When AlMgSiN$_{3}$ (No. 4) is calculated with HSE06 hybrid DFT, the mean bond length between the Mg site and its 5 nearest neighbours is 2.244 Å.